Formula & System & Method & Remark & Distance from the attacked Ta to the leaving O [Å] & Distance from the attacked Ta to the molecule's N [Å] & Distance from the molecule's N to the transferred H [Å] & Distance from the leaving O to the transferred H [Å] \\
\hline
a-Ta$_2$O$_5$ & reaction Ta-O + NH3 → Ta-NH2 + H-O of one molecule with one Ta-O bond, initial state with the molecule next to one representative site: d(Ta–O) = 2.02 Å, ∠Ta–O–Ta = 167°, attacked Ta neighbors 6 O, leaving O neighbors 2 Ta & r2SCAN+rVV10 & a learned potential made the glass; other bonds change too & 2.01 & 3.97 & 1.02 & 4.06 \\